First-principles data

Q: What does hybrid DFT (HSE06) give for CaMg2TcN4 (space group Pmn21)?
A: The maximum absolute site-projected moment within Tc spheres is 0.47 μ_B.

Q: What does hybrid DFT (HSE06) give for La<sub>2</sub>CoF<sub>8</sub> (space group C2/m)?
A: The maximum absolute site-projected moment within Co spheres is 2.62 μ_B.

Q: What does hybrid DFT (HSE06) give for Na<sub>3</sub>Mn<sub>3</sub>GeO<sub>8</sub> (space group C2/m)?
A: The maximum absolute site-projected moment within Mn spheres is 3.35 μ_B.

Task: estimate the hybrid DFT (HSE06) result for AgIrBr2F4 (space group P-1).
Answer: maximum absolute site-projected moment within Ir spheres 0.71 μ_B and maximum absolute site-projected moment within Br spheres 0.13 μ_B

Q: What does hybrid DFT (HSE06) give for LaMoO4 (space group I41/a)?
A: The maximum absolute site-projected moment within Mo spheres is 0.45 μ_B.

Task: estimate the hybrid DFT (HSE06) result for Na<sub>2</sub>PbMnBr<sub>8</sub> (space group P2/m).
Answer: maximum absolute site-projected moment within Mn spheres 3.98 μ_B, maximum absolute site-projected moment within Br spheres 0.19 μ_B and maximum absolute site-projected moment within Pb spheres 0.15 μ_B

Task: estimate the hybrid DFT (HSE06) result for FePa(PO4)2 (space group P-1).
Answer: maximum absolute site-projected moment within Fe spheres 3.52 μ_B and maximum absolute site-projected moment within Pa spheres 0.86 μ_B

Q: What does hybrid DFT (HSE06) give for Ni<sub>3</sub>Te<sub>4</sub> (space group Fd-3m)?
A: The maximum absolute site-projected moment within Ni spheres is 0.83 μ_B.

Task: estimate the hybrid DFT (HSE06) result for CsRbFeF<sub>6</sub> (space group I-4m2).
Answer: maximum absolute site-projected moment within Fe spheres 3.26 μ_B

Task: estimate the hybrid DFT (HSE06) result for Ra<sub>4</sub>CaMn<sub>2</sub>MoO<sub>12</sub> (space group R3m).
Answer: maximum absolute site-projected moment within Mn spheres 2.58 μ_B

Q: What does hybrid DFT (HSE06) give for LiFe<sub>2</sub>Cl<sub>6</sub> (space group C2)?
A: The maximum absolute site-projected moment within Fe spheres is 3.92 μ_B and the maximum absolute site-projected moment within Cl spheres is 0.16 μ_B.

Q: What does hybrid DFT (HSE06) give for LiTaMo2O6 (space group R3)?
A: The maximum absolute site-projected moment within Mo spheres is 1.71 μ_B.